DFT results

GGA-PBEsol gives Pb2TiSnO6 [Pmm2, #25] (under +5.4% shear between [010] and [001]) a mean electron mass of 0.57 electron masses.
GGA-PBE gives ordered Ge0.5Si0.5O2 [F-43m, #216] a mean electron mass of 0.48 electron masses.
GGA-PBEsol gives Bi2OSeCl2 [P-4m2, #115] a mean electron mass of 0.28 electron masses.
GGA-PBE predicts that Ba3ZrSn2O9 [P-3m1, #164] has a mean electron mass of 0.32 electron masses.
WC gives O3-NaCoO2 [R-3m] (+3% uniaxial strain along [1-100], other dimensions held) a mean electron mass of 1.13 electron masses.
GGA-PBEsol predicts that Mg2ZnO3 [P3m1, #156] (-2.4% equibiaxial strain in (0001)) has a mean electron mass of 0.30 electron masses.
GGA-PBEsol predicts that In2GaAlO6 [P-6m2, #187] has a mean electron mass of 0.22 electron masses.
r2SCAN+rVV10 predicts that Ba2SrTi3O9 [Pm, #6] (-1.2% equibiaxial strain in (001)) has a mean electron mass of 0.65 electron masses.